First-principles data

Q: What does HISS give for a sheet of MoTlOI4 in C2 (2 layers) (remark: not the ground state)?
A: The electron affinity is 4.98 eV.

Q: What does DFT-HSE06 give for the (100) facet of Cd3Zn2S5 in C2 (t_film = 4.5 Å)?
A: The electron affinity is 3.76 eV.

Q: What does HLE16 give for the (100) facet of ScTaCo2Bi2 in Pmn21 (t_film = 4.3 Å)?
A: The electron affinity is 4.22 eV.

Task: estimate the DFT-HSE06 result for the (100) surface of RaAgPoF in P4/nmm (4.7 Å film).
Answer: electron affinity 2.75 eV

Q: What does r²SCAN+rVV10 give for a neutral missing palladium atom in a sheet of PdCl2 (supercell of 36 atoms)?
A: The electron affinity is 6.26 eV.

Q: What does DFT-r2SCAN give for the (100) facet of YbMgGe in Pnma (t_film = 10.8 Å) (remark: 4f levels left out)?
A: The electron affinity is 1.99 eV.

Q: What does DFT (LDA) give for a 2D form of CdI2 in R-3m (4-layer)?
A: The electron affinity is 4.03 eV.

Task: estimate the DFT-r2SCAN result for the (11-20) facet of GaAl3As3Sb in P3m1 (t_film = 10.2 Å).
Answer: electron affinity 3.86 eV

Task: estimate the DFT-r2SCAN result for the (110) surface of Pb4SnS5 in I4/m (19.7 Å film).
Answer: electron affinity 3.44 eV

Q: What does r²SCAN+rVV10 give for the (11-20) facet of ZnMoF6 in R-3 (t_film = 13.0 Å)?
A: The electron affinity is 6.11 eV.

Q: What does DFT (LDA) give for the (100) facet of K2PtAs2 in Cmcm (t_film = 6.3 Å)?
A: The electron affinity is 0.70 eV.

Task: estimate the DFT-PBEsol result for the (11-20) surface of CsScCdBr6 in P312 (7.0 Å film).
Answer: electron affinity 3.85 eV

Task: estimate the DFT-PBEsol result for zinc on the boron site in a sheet of UB2O6 (sublattice concentration 1/6) (remark: doubtful).
Answer: electron affinity 7.61 eV

Q: What does DFT-PBEsol give for the (100) facet of CdZnS2 in P-4m2 (t_film = 13.8 Å)?
A: The electron affinity is 4.26 eV.

Task: estimate the mBEEF result for a 2D form of HfZrSSe3 in Cm (3-layer) (remark: doubtful).
Answer: electron affinity 5.33 eV

Q: What does HISS give for the (11-20) facet of NaGaSi in P63/mmc (t_film = 8.2 Å)?
A: The electron affinity is 3.52 eV.